Calculated properties

With MVS, we obtain for the (10-11) surface of RaCa2As2 [P-3m1] (11.2 Å film) an ionization energy of 3.37 eV.